Calculated properties

MgMoN₂ in No. 194, +2% uniaxial strain along [0001], other dimensions held; r2SCAN; mean NN distance: 2.139 angstrom; minimum first-shell coordination distance d_min of Mg: 2.173 angstrom; maximum first-shell bond length around magnesium: 2.173 angstrom
PbMgBiH in No. 129, on the lattice of BaMgBiH; r2SCAN; mean NN distance: 2.782 angstrom; average nearest-neighbor distance at the 4-coordinate Pb site: 2.536 angstrom
rock-salt ZrN in Fm-3m, +4.5% shear strain between [001] and [110]; r2SCAN; mean NN distance: 2.293 angstrom; minimum first-shell coordination distance d_min of N: 2.293 angstrom; maximum first-shell bond length around nitrogen: 2.294 angstrom
AgCoZnGa in No. 216, on the lattice of IrCoZnGa; r2SCAN; mean NN distance: 2.544 angstrom; average nearest-neighbor distance at the 8-coordinate Ag site: 2.544 angstrom
MgHgZnSe₃ in No. 156, -3% biaxial strain in the (11-20) plane, other dimensions held; HSE06; mean NN distance: 2.485 angstrom; minimum first-shell coordination distance d_min of Se: 2.418 angstrom; maximum first-shell bond length around selenium: 2.603 angstrom
GeSb₄Se₇ in No. 164, +4.5% shear strain between [1-100] and [0001]; r2SCAN+rVV10; mean NN distance: 2.790 angstrom; minimum first-shell coordination distance d_min of Sb: 2.768 angstrom; maximum first-shell bond length around antimony: 3.001 angstrom
Zr₃N₂ in No. 166, on the lattice of Ti3N2; r2SCAN; mean NN distance: 2.129 angstrom; first-shell ⟨d⟩ at the Zr site: 2.129 angstrom
TaMoCo4 in F-43m, on the lattice of HfMoCo4; r2SCAN; mean NN distance: 2.494 angstrom; average nearest-neighbor distance at the 16-coordinate Ta site: 2.799 angstrom
MgAuZn in Pm, on the lattice of MgRhZn; PBEsol; mean NN distance: 2.615 angstrom; first-shell ⟨d⟩ at the Au site: 2.753 angstrom
NbSn₃S₂Se₆ in No. 156, on the lattice of NbMo3S2Se6; r2SCAN+D3(BJ); mean NN distance: 2.601 angstrom; average nearest-neighbor distance at the 6-coordinate Sn site: 2.634 angstrom
Li₅NCl₂ in No. 71, on the lattice of Li5NBr2; PBEsol; mean NN distance: 2.112 angstrom; average nearest-neighbor distance at the 6-coordinate Cl site: 2.638 angstrom
KAuTe₂ in No. 127, on the lattice of KAuSe2; r2SCAN; mean NN distance: 2.828 angstrom; average nearest-neighbor distance at the 2-coordinate Te site: 2.628 angstrom
PbSnSeS in No. 25, +3% biaxial strain in the (100) plane, other dimensions held; r2SCAN; mean NN distance: 2.841 angstrom; minimum first-shell coordination distance d_min of Sn: 2.713 angstrom; maximum first-shell bond length around tin: 3.463 angstrom
LaInOTe₂ in No. 29, on the lattice of LaGaOTe2; PBEsol; mean NN distance: 2.597 angstrom; average nearest-neighbor distance at the 4-coordinate In site: 2.839 angstrom
ZrNbSn₂Sb₂ in No. 99, on the lattice of ZrNbGe2Sb2; r2SCAN; mean NN distance: 2.812 angstrom; average nearest-neighbor distance at the 8-coordinate Sn site: 2.795 angstrom
LaIrPt in P-6m2, on the lattice of LaIrNi; r2SCAN; mean NN distance: 2.649 angstrom; average nearest-neighbor distance at the 3-coordinate Pt site: 2.395 angstrom
Ti₄TaCo₃ in No. 123, +1.6% uniaxial strain along [110], other dimensions held; r2SCAN; mean NN distance: 2.595 angstrom; minimum first-shell coordination distance d_min of Ti: 2.536 angstrom; maximum first-shell bond length around titanium: 3.020 angstrom
Sr₂PbO₄ in No. 11, on the lattice of Sr2GeO4; r2SCAN; mean NN distance: 2.113 angstrom; average nearest-neighbor distance at the 4-coordinate Pb site: 2.027 angstrom
MgFeF6 in R-3, +2.4% biaxial strain in the (0001) plane, other dimensions held; r2SCAN (remark: doubtful: two programs disagree under PBEsol); mean NN distance: 1.854 angstrom
NaSrAlH₆ in No. 216, +4.5% shear strain between [001] and [110]; r2SCAN; mean NN distance: 1.918 angstrom; minimum first-shell coordination distance d_min of Na: 2.568 angstrom; maximum first-shell bond length around sodium: 2.676 angstrom
CuAl2-type FeGe₂, -2.4% uniaxial strain along [001], other dimensions held; r2SCAN; mean NN distance: 2.493 angstrom; minimum first-shell coordination distance d_min of Fe: 2.395 angstrom; maximum first-shell bond length around iron: 2.542 angstrom
KBr₂ in No. 12, +4.5% biaxial strain in the (100) plane, other dimensions held; PBEsol; mean NN distance: 2.953 angstrom; minimum first-shell coordination distance d_min of K: 3.297 angstrom; maximum first-shell bond length around potassium: 3.536 angstrom
K₂LaTlI₆ in No. 146, on the lattice of K2YTlI6; r2SCAN; mean NN distance: 3.248 angstrom; average nearest-neighbor distance at the 6-coordinate La site: 3.172 angstrom
Ba₄Y₃LuO₁₀ in No. 8, -3% biaxial strain in the (010) plane, other dimensions held; r2SCAN; mean NN distance: 2.230 angstrom; minimum first-shell coordination distance d_min of Ba: 2.601 angstrom; maximum first-shell bond length around barium: 2.936 angstrom